First-principles data

an O vacancy with Mg in place of Hf beside it near the interface of amorphous HfO2 on amorphous SiO2 (0.3 Å into the amorphous HfO2 from interface 1) was studied in HISS (remark: one site in one model; the same calculation in HSE06 missed its lab check), where its thermodynamic charge-state transition energy (0/-2) measured from the valence band top of amorphous HfO2 equals 5.09 eV.
Within transition-state theory on rev-vdW-DF2//r2SCAN+rVV10, the reaction H* + H* → H2(g) (recombinative desorption) at two neighbouring top atoms (In-H and In-H) on hydrogen-terminated InN(0001) surface (three out of four top-layer atoms carry H, 1.30 nm² simulation cell) (remark: r2SCAN+rVV10 missed its lab check on barriers) is found to have a decadic logarithm of the kinetic constant for passing over the barrier, k in s⁻¹, at 400 °C of 5.6, a decadic logarithm of the kinetic constant for passing over the barrier, k in s⁻¹, at 550 °C of 7.0 and a decadic logarithm of the kinetic constant for passing over the barrier, k in s⁻¹, at 700 °C of 7.9.
Within r2SCAN on HSE06 geometries, Be on the B site (BeB) in h-BN in P63/mmc (at the measured lattice, charge 0, spin 1/2, about C2v symmetry, nucleus: N with 2 B at 1.44 Å and 1 Be at 1.58 Å, with the most spin) is found to have a CQ(¹⁴N) of 3.59 MHz and an integrated spin magnetization in the atom's Voronoi volume of 0.332 electrons.
the gas-phase dissociative ionization e⁻ + RhCp(vtms) → RhCp + SiMe3(vinyl)⁺ + 2 e⁻ (vtms: vinyltrimethylsilane) was studied in PBE0-D3(BJ)//ωB97X-D3(BJ) (remark: not checked against measurements), where its thermodynamic threshold (T = 0 K) equals 11.20 eV.
Vanadium on the Ti site in rutile (TiO2) (charge -1, spin 1, about D2h symmetry, nucleus: Ti with 6 O at 1.89 to 2.00 Å, 2.92 Å from the atom with the most spin, mean of 2 alike) was studied in HSE (remark: not checked against measurements), where its nuclear quadrupole coupling constant CQ of ⁴⁷Ti equals 18.6 MHz and its ηQ equals 0.71.
Within r2SCAN+rVV10, an O atom (in AlClHO; bonded to H and Al; accepting an H bond from O) of the adsorbed product of the step O-AlCl2* + H2O → O-AlCl(OH)* + HCl (earlier: AlCl3 monomer binds at O-H and loses Cl as HCl) on hydroxylated hexagonal La2O3(0001), with 10.0 OH per nm² (coverage 0.83 per nm²) (remark: one of several forms of this termination; the surface is metastable, as it has a lower form; the product may have lower forms) is found to have an internuclear distance of the oxygen-hydrogen bond of 0.96 angstrom, an internuclear distance of the oxygen-aluminum bond of 1.73 angstrom, an accepted H-bond length (H···acceptor, O donor) of 2.05 angstrom and a vertical distance above the highest heavy atom of the adsorbate-free surface of 2.1 angstrom.
An In atom (neighbours O at 1.99, 2.08, 2.11, 2.23 and 2.36 Å; nearest metal In at 3.24 Å; 2.27 Å from the defect) at an O vacancy (charge +2; the missing O was bonded to 3 In; nearest metals In at 2.3 Å, In at 2.3 Å, In at 2.6 Å, In at 3.0 Å and In at 3.5 Å) in amorphous In2O3 (a-In2O3) was studied in r2SCAN ΔSCF (remark: not checked against measurements; a learned potential made the glass; includes a lasting rearrangement of the glass; without the cell's charged background, about 0.2 eV higher per unit of positive charge), where its core-electron binding energy shift ΔCEBE of In 3d from the In mean in the defect-free film equals 0.16 eV.
C2H2 adsorbed on bare monoclinic ZrO2(-111) (coverage 0.75 per nm², intact) was studied in r2SCAN+rVV10, where its ΔE_vac on adsorption equals -0.03 eV.
The ligand transfer F* + CH3COCl → Cl* + CH3COF, which hands Cl to a top Ga atom (originally bonded to 3 F and 2 O) on fluorinated β-Ga2O3(010), with 11.6 F per nm² (1.37 nm² cell) was studied in r2SCAN+rVV10 (remark: not checked against measurements; the ligand ends on another atom; the surface is metastable, as it has a lower form), where its energy change from the most tightly bound state found to the separated products equals 1.14 eV.
the gas-phase dissociative electron attachment e⁻ + PtF(acac) → Pt(acac) + F⁻ (acac: acetylacetonato) was studied in ωB97M-V//ωB97X-D3(BJ) (remark: not checked against measurements), where its thermodynamic threshold (T = 0 K) equals 1.08 eV.
Within PBEsol ΔSCF on r2SCAN+rVV10 geometries, a Hf atom (in C6H18HfN3; bonded to 3 N, and to S of the surface) of the adsorbed product of the step S-H* + Hf(NMe2)4 → S-Hf(NMe2)3* + HNMe2 on Ge(100)(2×1) with 0.5 ML SH and 0.5 ML H paired on each dimer, with SH confined to one side of the row (adsorbed at a surface density of 0.78 × 10¹⁴ per cm²) (remark: its lab check passed, but had no case like this; its calibration, in a metal, may not carry over; the product may have lower forms; less sure for a transition metal in a compound) is found to have a Hf 4f7/2 core ionization energy (relative to the vacuum level of the surface with no adsorbate, calibrated using one experimental peak) of 19.90 eV.
Within r²SCAN, a V_N carrying 2 extra H atoms near the Al2O3/GaN(0001) heterointerface (6.2 Å deep in GaN, interface 2, N-face (000-1) GaN/Al2O3) (remark: one site in one model; shallow levels aren't counted; the passivant doesn't stay bonded at the defect) is found to have a thermodynamically stable charge state for EF at the GaN valence band maximum of 3 e and a stable charge state at the CBM of GaN of 1 e.
Within LAK with a full core hole on r2SCAN geometries, the O atom (of those within 4 Å) whose 1s level changes most at an O vacancy (charge 0) in low-density a-InGaZnO4 (ρ = 4.75 g/cm³) (remark: such values missed their lab check; a learned potential made the glass; some sites aren't minima in HSE06; some sites include a lasting rearrangement of the glass) is found to have a site-averaged O K-edge onset shift ΔE_onset for O bonded to 2 In and 1 Ga (5 sites, relative to the same atom in the defect-free cell) of -0.31 eV, a site-averaged O K-edge onset shift ΔE_onset for O bonded to 2 In and 1 Zn (5 sites, relative to the same atom in the defect-free cell) of -0.39 eV, an edge-onset shift of the O K-edge X-ray absorption, same atom with versus without the defect, mean over 6 sites bonded to 1 In, 1 Ga and 1 Zn of -0.56 eV, a defect-induced shift of the O K-edge XANES centroid for the same atom (mean of 32 sites) of -0.02 eV, a change in centroid energy of an atom's O K-edge absorption on introducing the defect, lowest of 32 sites of -0.37 eV and an O K-edge XANES centroid shift vs. the same atom without the defect (max of 32 sites) of 0.39 eV.
Within rev-vdW-DF2, the band of the antisymmetric Hf-N stretch of N bonded to two C and Hf (mixed with the rock of CH3 bonded to N; symmetric N-C stretch of CH3 bonded to N; one mode per cell) at the reacting site after the step O-H* + HfCp(NMe2)3 → O-Hf(NMe2)3* + CpH on SiO2(101) (α-cristobalite, 4.9 single silanols/nm²) (cell area 1.6 nm²) (remark: the product may have lower forms) is found to have an average length of the stretching bonds of 2.040 angstrom.
Antisite In on the P sublattice (InP) in zinc-blende InP (charge +2, spin 1, about C3v symmetry, nucleus: In with 4 P at 2.55 to 2.59 Å, 6.3 Å from the atom with the most spin, mean of 3 alike) was studied in HSE (remark: the ground state is unsure), where its integrated spin magnetization in the atom's Voronoi volume equals 0.011 electrons, its s contribution to the site's PAW-sphere spin magnetisation equals 0.002 electrons, its p contribution to the site's PAW-sphere spin magnetisation equals 0.009 electrons and its d-orbital spin population in the atom's PAW sphere equals 0.003 electrons.
gaseous Cr(C7H5N)2 (C7H5N has SMILES N#Cc1ccccc1) (derived from the crystal (space group P21/c, 4 formula units per primitive cell)) was studied in rev-vdW-DF2, where its μ equals 4.66 D, its lowest ω_harm equals 27 cm^-1 and its average chromium–carbon bond length equals 2.137 angstrom.
Al(CH3)F2(a) → AlF2(a) + CH3(a) on the platinum (111) surface was studied in harmonic transition-state theory on rev-vdW-DF2 (remark: this method missed its lab check on barriers; a bond is so stretched that an adsorbate may be little more than its pieces), where its log10 kf(200 °C) in s⁻¹ equals 12.0, its log10 kf(300 °C) in s⁻¹ equals 12.1 and its log10 kf(400 °C) in s⁻¹ equals 12.2.
Within rev-vdW-DF2, the band of the wag of CH2 bonded to C and Ru (2 modes per cell) at the reacting site after the step Ru(dmbd)(CO)3 → Ru(dmbd)(CO)2* + CO* (dmbd = 2,3-dimethylbutadiene) on adsorbate-free W(110) (cell area 1.1 nm²) (remark: such values missed their lab check in r2SCAN+rVV10; the product may have lower forms) is found to have an intensity-weighted band center in the harmonic approximation of 904 cm^-1.
A surface Al atom (bonded to 3 O, and to F of the adsorbate; 0.3 Å above the adsorbate-free surface's top heavy atom; one of 3 alike) beside the adsorbed product of the step WF5* → WF4* + F* (earlier: WF6 dissociates at its bond to F) on pristine α-Al2O3(0001) (adsorbed at a surface density of 0.73 × 10¹⁴ per cm²) was studied in r2SCAN ΔSCF on r2SCAN+rVV10 geometries (remark: its lab check passed, but had no case like this; the product may have lower forms), where its ΔEB(Al 2p3/2) relative to the substrate line equals 0.74 eV, its Al 2p3/2 CLS in the initial-state approximation, relative to the substrate peak equals 0.28 eV and its final-state contribution to the Al 2p3/2 core-level shift relative to the substrate peak equals 0.46 eV.
the dissociation step *RuCl2(CO)3 → *RuCl2(CO)2 + *CO on Al/Ru(0001) with 13.8 Al atoms per nm² already on the surface (surface cell area 1.02 nm²) was studied in rev-vdW-DF2 (remark: this method missed its lab check on clean surfaces' barriers; an adsorbed state may be short-lived; it may split as it lands; the surface itself rearranges; only an estimate, as no saddle converged), where its forward barrier Ea,fwd, referenced to the adsorbed reactant equals 1.23 eV.
the surface reaction N2O_ads → N2_ads + O_ads on Mo(110) with 8.9 × 10¹⁴ cm⁻² of preadsorbed Cl (surface cell area 1.12 nm²) was studied in harmonic transition-state theory on RPBE//rev-vdW-DF2 (remark: the layer rearranges into a higher form than its reference, and a lower one may exist; an adsorbed state may be short-lived; the barrier may be far too high, as the path may not begin at the reactant's lowest pose; the reactant is unbound in this method, so this means little), where its log10 kf(200 °C) in s⁻¹ equals 7.0, its log10 kf(300 °C) in s⁻¹ equals 8.0 and its log10 kf(400 °C) in s⁻¹ equals 8.7.
An O atom (neighbours Ga at 1.93 Å (which has 4 O), In at 2.10 Å (4 O), In at 2.26 Å (5 O), In at 2.29 Å (4 O); 5.27 Å from the defect) at an O vacancy holding one H (charge 0; as H on metal; the missing O was bonded to 2 In and 1 Ga; nearest metals Ga at 2.1 Å, In at 2.4 Å, In at 2.8 Å, In at 3.2 Å and In at 3.5 Å) in amorphous oxide with a metal composition of In:Ga:Zn = 10:1:1 was studied in HSE06 on r2SCAN geometries (remark: not checked against measurements; a learned potential made the glass; it may ionize in a larger cell; this form is never the stable one in HSE06), where its oxygen-17 isotropic hyperfine coupling (HFC) equals -107 MHz, its principal ¹⁷O HFCC (smallest in magnitude) equals -96.0 MHz, its ¹⁷O HFC tensor principal value of intermediate magnitude equals -96.0 MHz and its principal ¹⁷O HFCC (largest in magnitude) equals -128 MHz.
a CuScP2Se6 monolayer with the CuInP2S6 prototype structure (uniform polarization reversal at fixed lattice, starting with the dipole pointing up, s is the path length over all atoms) was studied in r2SCAN+rVV10 (remark: not checked against measurements), where its relative energy at s = 0.28 Å equals 13.8 meV per 10-atom cell, its relative energy at s = 0.63 Å equals 36.7 meV per 10-atom cell, its relative energy at s = 0.92 Å equals 17.6 meV per 10-atom cell, its relative energy at s = 1.3 Å equals -28.7 meV per 10-atom cell and its relative energy at s = 1.68 Å equals -36.3 meV per 10-atom cell.
Al(C2H5)3* → Al(C2H5)2* + C2H5* over Al-terminated θ-phase CuAl2(001), hfac precoverage 2.2 nm⁻² (1.83 nm² cell, hfac: hexafluoroacetylacetonate) was studied in rev-vdW-DF2 (remark: this method missed its lab check on clean surfaces' barriers; the layer rearranges into a lower form than its reference; the barrier may be too high, as the path starts above the reactants' lowest state; the surface itself rearranges; counts from the reactant's rearranged layer; the top may be too high, as its layer is in a higher form than the reactant's; the search may have missed a lower arrangement of the layer; only an estimate, as no saddle converged), where its forward barrier Ea,fwd, referenced to the adsorbed reactant equals 0.44 eV.